LDA gives Nb2VAl3 [C2/m, monoclinic] (remark: doubtful: it includes the strain energy of another functional's geometry) a ΔE_mix vs. Cmmm VAl and Cmmm NbAl of 8.586 meV atom⁻¹.